Simulation summary

crystal, symmetry, system, method, remark, result
Cu3AsS4, "P-43m, no. 215", -, DFT-r2SCAN, -, lattice constant a 5.256 Å
NaGeCl3, "R3c, no. 161", "V_{Ge}⁰ center, 30-atom supercell, referenced to the pure elements", LAK, doubtful: the cell isn't fully relaxed, formation energy 1.42 eV
Sc3Au2Cu(110) slab, "P4/mmm, no. 123", 7.0 Å thick, HSE12s, -, calculated band gap 0.00 eV
Cs2AgCoI4Cl2, "C2/m, no. 12", -, DFT-r2SCAN, doubtful, electron effective mass 1.56 m_e